Computed values

Task: estimate the vdW-DF3-opt2 result for Au₄HoMg₃ (Im3̄m, No. 229) (remark: 4f moments left out).
Answer: net magnetic moment 0.00 μB/atom